Calculated properties

When an arsenic substitutional on titanium in delta′-Ti2N (1-in-20 replacement) is calculated with r2SCAN+D3(BJ)-ATM, the near-Fermi-level density of states (DOS, window half-width ≈ 0.4 eV) is 0.499 states/eV per atom. When Co substituting for Cu in MgHfNiCu (space group F-43m) (1 in 8) is calculated with mBEEF, the near-Fermi-level density of states (DOS, window half-width ≈ 0.4 eV) is 0.615 states/eV per atom. We ran HSE on ZrTiCoNiGe2 (space group Pm) and found that its near-Fermi-level density of states (DOS, window half-width ≈ 0.4 eV) is 0.433 states/eV per atom and its energy of mixing ΔE_mix (reference states: Zr2CoNiGe2 and Ti2CoNiGe2, both in space group Pmc21) is 17.40 meV per atom. We ran GGA-PBEsol on a manganese substitutional on platinum in CoPt2Ni9 (space group P4/mmm) (1-in-8 replacement) and found that its near-Fermi-level density of states (DOS, window half-width ≈ 0.4 eV) is 1.419 states/eV per atom, its spin polarization near the Fermi level is -53.42 %, its total spin moment m_s of the cell is 35.95 μ_B and its maximum atom-resolved spin moment is 3.243 μ_B. When FeSi2 (space group P4/mmm) is calculated with DFT-LDA, the near-Fermi-level density of states (DOS, window half-width ≈ 0.4 eV) is 0.410 states/eV per atom. We ran GGA-PBEsol on Ag3Cu2 (space group P-3m1) and found that its near-Fermi-level density of states (DOS, window half-width ≈ 0.4 eV) is 0.305 states/eV per atom. When a molybdenum substitutional on nickel in PdNiGe (space group P4/nmm) (1-in-8 replacement) is calculated with HISS, the near-Fermi-level density of states (DOS, window half-width ≈ 0.4 eV) is 0.297 states/eV per atom. We ran TM on a gallium substitutional on boron in orthorhombic RuB2 (Ga doping level: 6.25%) and found that its near-Fermi-level density of states (DOS, window half-width ≈ 0.4 eV) is 0.265 states/eV per atom. When CrPt4 (space group I4/m) is calculated with GGA-PBEsol, the near-Fermi-level density of states (DOS, window half-width ≈ 0.4 eV) is 1.274 states/eV per atom, the spin polarization near the Fermi level is 14.62 %, the G_H is 115.3 GPa, the aggregate Young's modulus Y (VRH) is 301.3 GPa, the elastic stiffness constant C11 is 405.6 GPa and the elastic stiffness constant C12 is 177.4 GPa. We ran TM on an antimony substitutional on germanium in MgYGe (space group I4/mmm) (1-in-10 replacement) and found that its near-Fermi-level density of states (DOS, window half-width ≈ 0.4 eV) is 0.339 states/eV per atom. When Zr4Ti2NbN7 (space group R-3m) is calculated with r2SCAN+rVV10+SOC, the near-Fermi-level density of states (DOS, window half-width ≈ 0.4 eV) is 0.378 states/eV per atom. When neutral hydrogen in an interstitial position in AgCuO2 (space group P6_3/mmc) (32 atoms per supercell) is calculated with r2SCAN+rVV10 (remark: doubtful: the run may have ended in a false, metastable or unconverged electronic or spin state), the near-Fermi-level density of states (DOS, window half-width ≈ 0.4 eV) is 0.210 states/eV per atom, the spin polarization near the Fermi level is -11.53 % and the total spin moment m_s of the cell is 13.83 μ_B. When BeCuS2 (space group P-4m2) is calculated with GAM, the near-Fermi-level density of states (DOS, window half-width ≈ 0.4 eV) is 0.549 states/eV per atom. When a phosphorus substitutional on oxygen in Fe3O4 (space group I4_1/amd) (1-in-16 replacement) is calculated with GGA-PBEsol, the near-Fermi-level density of states (DOS, window half-width ≈ 0.4 eV) is 0.845 states/eV per atom, the spin polarization near the Fermi level is -67.75 %, the total spin moment m_s of the cell is 32.96 μ_B and the maximum atom-resolved spin moment is 3.670 μ_B. When Cd substituting for Au in BaAuCu (space group P-6m2) (1 in 8) is calculated with HSE (remark: doubtful), the near-Fermi-level density of states (DOS, window half-width ≈ 0.4 eV) is 0.363 states/eV per atom. When a neutral silicon vacancy (next to 4 Ge) in Ge10Si3C3 (space group P3m1) (48 atoms per supercell) is calculated with GFN1-xTB (tight binding) (remark: doubtful: a label or description may not fit the structure that was computed), the near-Fermi-level density of states (DOS, window half-width ≈ 0.4 eV) is 0.229 states/eV per atom. We ran GGA-PBEsol on an indium substitutional on platinum in L12-ordered Fe3Pt (1-in-8 replacement) and found that its near-Fermi-level density of states (DOS, window half-width ≈ 0.4 eV) is 1.214 states/eV per atom, its spin polarization near the Fermi level is -25.99 % and its maximum atom-resolved spin moment is 2.583 μ_B. When a neutral magnesium vacancy in Mg3In (space group P6_3/mmc) (24 atoms per supercell) is calculated with r²SCAN, the near-Fermi-level density of states (DOS, window half-width ≈ 0.4 eV) is 0.375 states/eV per atom. We ran GGA-PBEsol on a zirconium substitutional on niobium in HfNb2C3 (space group P-3m1) (1-in-8 replacement) and found that its near-Fermi-level density of states (DOS, window half-width ≈ 0.4 eV) is 0.295 states/eV per atom. We ran TM on Pd3Bi2MnO8 (space group P-1) and found that its near-Fermi-level density of states (DOS, window half-width ≈ 0.4 eV) is 0.199 states/eV per atom, its spin polarization near the Fermi level is -29.57 % and its maximum atom-resolved spin moment is 2.652 μ_B. We ran HSE on a neutral platinum vacancy (next to 7 Al and 1 Ni) in Pt3NiCuAl7 (space group Amm2) (24 atoms per supercell) and found that its near-Fermi-level density of states (DOS, window half-width ≈ 0.4 eV) is 0.299 states/eV per atom. We ran HSE on Mo substituting for Zr (site 1 of 2) in ScHfZr6 (space group P-6m2) (1 in 18) and found that its near-Fermi-level density of states (DOS, window half-width ≈ 0.4 eV) is 0.638 states/eV per atom. When La2Pd2Au3 (space group C2/m) is calculated with HSE, the near-Fermi-level density of states (DOS, window half-width ≈ 0.4 eV) is 0.384 states/eV per atom. We ran r²SCAN on a tantalum substitutional on hafnium (14-fold site) in Hf6BGe2 (space group P31m) (1-in-18 replacement) and found that its near-Fermi-level density of states (DOS, window half-width ≈ 0.4 eV) is 0.465 states/eV per atom. We ran HISS on a neutral yttrium vacancy in Y2Rh3Si (space group R-3m) (24 atoms per supercell) and found that its near-Fermi-level density of states (DOS, window half-width ≈ 0.4 eV) is 0.363 states/eV per atom. When a lead substitutional on indium (4-fold site) in Ni3In7 (space group Im-3m) (1-in-28 replacement) is calculated with GGA-PBEsol, the near-Fermi-level density of states (DOS, window half-width ≈ 0.4 eV) is 0.276 states/eV per atom. We ran rev-vdW-DF2 on a mercury substitutional on gold (10-fold site) in PdAu6 (space group P4/mmm) (1-in-24 replacement) and found that its near-Fermi-level density of states (DOS, window half-width ≈ 0.4 eV) is 0.303 states/eV per atom. When Cd substituting for In in ScPt6In (space group P4/mmm) (1 in 4) is calculated with GGA-PBEsol, the near-Fermi-level density of states (DOS, window half-width ≈ 0.4 eV) is 0.635 states/eV per atom. We ran r2SCAN+rVV10 on Y2MnGa3 (space group P6_3/mmc) and found that its near-Fermi-level density of states (DOS, window half-width ≈ 0.4 eV) is 0.547 states/eV per atom, its spin polarization near the Fermi level is 7.10 % and its maximum atom-resolved spin moment is 3.787 μ_B. When Au4In4Sn3Sb (space group P1) is calculated with r2SCAN+SOC, the near-Fermi-level density of states (DOS, window half-width ≈ 0.4 eV) is 0.364 states/eV per atom. When a molybdenum substitutional on iron (next to 4 Fe and 8 Ni) in Fe3Ni5 (space group Cmmm) (1-in-12 replacement) is calculated with r²SCAN (remark: doubtful), the near-Fermi-level density of states (DOS, window half-width ≈ 0.4 eV) is 0.679 states/eV per atom, the spin polarization near the Fermi level is -50.03 %, the total spin moment m_s of the cell is 44.92 μ_B and the maximum atom-resolved spin moment is 3.107 μ_B. We ran DFT-LDA on IrSn2 (space group Fm-3m) and found that its near-Fermi-level density of states (DOS, window half-width ≈ 0.4 eV) is 0.457 states/eV per atom.